DFT results

r2SCAN predicts that YHg (space group #221) has a ΔHf of -0.61 eV atom⁻¹.